DFT results

Within r2SCAN on HSE06 geometries, Ni on Hf's site in monoclinic HfO2 in P21/c (charge 0, spin 1, about C1 symmetry, nucleus: O with 1 Ni at 2.18 Å and 2 Hf at 2.21 to 2.25 Å, 2.18 Å from the atom with the most spin) (remark: the ground state is unsure; in a test radical the isotropic part was over 25% off the all-electron value) is found to have an isotropic ¹⁷O HFCC of -74.1 MHz and an anisotropic ¹⁷O hyperfine coupling constant b (A∥ = a + 2b) of -58.3 MHz.
Within r2SCAN on HSE06 geometries, C in an interstitial position in quartz (SiO2) in P3221 (charge -1, spin 1/2, about C1 symmetry, nucleus: O with 2 Si at 1.61 to 1.63 Å, 2.87 Å from the atom with the most spin, the higher in isotropic coupling's size of 2 such) (remark: in a test radical the isotropic part was over 25% off the all-electron value) is found to have an isotropic ¹⁷O HFCC of -6.92 MHz and an anisotropic ¹⁷O hyperfine coupling constant b (A∥ = a + 2b) of -3.56 MHz.
Within PBEsol on HSE06 geometries, a W–vacancy defect pair (W_In–V_Zn) in InGaZnO4 (indium gallium zinc oxide) in P2/m (Ga and Zn ordered in rows, charge +2, spin 1/2, on the In site with 6 O at a mean 2.19 Å, about C1 symmetry, nucleus: O with 1 Ga at 1.87 Å and 1 Zn at 2.00 Å, with the most spin) (remark: not fully relaxed) is found to have an isotropic ¹⁷O HFCC of -21.6 MHz, an anisotropic ¹⁷O hyperfine coupling constant b (A∥ = a + 2b) of -88.3 MHz, a ¹⁷O quadrupole coupling constant of -8.71 MHz and a Voronoi atomic spin population ρ of 0.602 electrons.
O-site As in ZnO (zinc oxide) (charge +1, spin 1, about C1 symmetry, nucleus: O with 4 Zn at 1.93 to 2.00 Å, 3.26 Å from the atom with the most spin, mean of 3 alike) was studied in DD-PBE0 on HSE06 geometries, where its isotropic ¹⁷O HFCC equals -9.41 MHz, its anisotropic ¹⁷O hyperfine coupling constant b (A∥ = a + 2b) equals -4.57 MHz, its ¹⁷O quadrupole coupling constant equals -1.00 MHz and its Voronoi atomic spin population ρ equals 0.056 electrons.
Within DD-PBE0 on HSE06 geometries, N in an interstitial position in ordered Hf0.5Zr0.5O2 in Pc (polar orthorhombic phase, Hf and Zr in alternate (001) planes, charge +2, spin 1/2, about C1 symmetry, nucleus: O with 2 Hf at 2.14 to 2.30 Å, 2 Zr at 2.20 to 2.21 Å and 1 N at 2.36 Å, 2.36 Å from the atom with the most spin) is found to have an isotropic ¹⁷O HFCC of -13.1 MHz, an anisotropic ¹⁷O hyperfine coupling constant b (A∥ = a + 2b) of -6.08 MHz, a ¹⁷O quadrupole coupling constant of -1.36 MHz and a Voronoi atomic spin population ρ of 0.034 electrons.
Al-site Ge in α-Al2O3 in R-3c (charge 0, spin 1/2, about C3 symmetry, nucleus: O with 3 Al at 1.84 to 1.96 Å and 1 Ge at 1.97 Å, 1.97 Å from the atom with the most spin, mean of 3 alike) was studied in r2SCAN on HSE06 geometries (remark: this charge is never the stable one; in a test radical the isotropic part was over 25% off the all-electron value), where its isotropic ¹⁷O HFCC equals -140 MHz and its anisotropic ¹⁷O hyperfine coupling constant b (A∥ = a + 2b) equals -20.6 MHz.
Zr-site Cu in monoclinic ZrO2 in P21/c (charge -2, spin 1/2, about C1 symmetry, nucleus: O with 1 Cu at 1.94 Å and 2 Zr at 2.01 to 2.11 Å, 1.94 Å from the atom with the most spin) was studied in PBEsol on HSE06 geometries, where its isotropic ¹⁷O HFCC equals -41.5 MHz, its anisotropic ¹⁷O hyperfine coupling constant b (A∥ = a + 2b) equals -15.3 MHz, its ¹⁷O quadrupole coupling constant equals -2.71 MHz and its Voronoi atomic spin population ρ equals 0.096 electrons.
Within r2SCAN on HSE06 geometries, a vacancy–vacancy defect pair (V_Mg–V_O) in MgO (magnesium oxide) (charge +1, spin 1/2, about C4v symmetry, nucleus: O with 6 Mg at 2.08 to 2.14 Å, 2.95 Å from the atom with the most spin, mean of 4 alike) (remark: in a test radical the isotropic part was over 25% off the all-electron value) is found to have an isotropic ¹⁷O HFCC of -4.07 MHz and an anisotropic ¹⁷O hyperfine coupling constant b (A∥ = a + 2b) of -6.23 MHz.